Calculated properties

rhombohedral Cu4ScP2 in R-3m, rhombohedral, (11-20) face, 7.8 Å thick layer | DFT (PBEsol) | electron work function 4.3 eV
hexagonal Bi2ZnSr6 in P-62m, hexagonal, (10-10) face, 15.3 Å thick layer | DFT (LDA) | electron work function 1.5 eV
ScSbTe in I4/mmm, (100) surface, 10.3 Å film | DFT (r2SCAN) | electron work function 4.6 eV
Pb2CdS3 in Immm, (100) surface, 6.0 Å film | DFT (r2SCAN) (remark: doubtful) | electron work function 4.5 eV
tetragonal ZnPt2Fe in P4/mmm, tetragonal, (1 1 0) face, 9.8 Å thick layer | hybrid DFT (HSE06) | electron work function 4.7 eV
cubic InCu2Hf in Fm-3m, cubic, (1 1 0) face, 8.9 Å thick layer | DFT (PBEsol) | electron work function 4.6 eV
orthorhombic AlCu2Ba in Pmmn, orthorhombic, (0 1 0) face, 13.9 Å thick layer | DFT (PBEsol) | electron work function 3.5 eV
Hf2CSe MAX phase, (11-20) face, 6.8 Å thick layer | DFT (PBEsol) | electron work function 3.8 eV
cubic WNb in Fd-3m, cubic, (1 1 1) face, 11.1 Å thick layer | PBEsol+SOC | electron work function 3.6 eV
hexagonal Sc4MgC2S in P-6m2, hexagonal, (11-20) face, 8.4 Å thick layer | SCAN+rVV10 | electron work function 3.3 eV
YZr5Zn6 in Immm, (001) surface, 14.1 Å film | HISS | electron work function 4.2 eV
monoclinic ZrCr2S4 in C2/m, monoclinic, (0 0 1) face, 10.8 Å thick layer | BEEF-vdW | electron work function 4.7 eV